Calculated properties

## WC (space group Cmcm)
DFT-PBEsol results
density of states within about 0.2 eV of the Fermi level: 0.424 states/eV per atom
mean Fermi velocity: 7.115 10⁵ m/s

## cadmium metal, (111) thin film, around 13 angstroms thick, outermost cadmium swapped out for germanium
rSCAN results
remark: doubtful
density of states within about 0.2 eV of the Fermi level: 0.346 states/eV per atom

## MnP-type nickel monosilicide (space group Pnma)
DFT-r2SCAN results
density of states within about 0.2 eV of the Fermi level: 0.259 states/eV per atom

## NiPt(101̄0) slab (space group R3̄m), 4.6 Å thick film
DFT (LDA) results
density of states within about 0.2 eV of the Fermi level: 1.929 states/eV per atom
spin polarisation near the Fermi level: -45.03 %
largest spin moment on one atom: 0.804 μB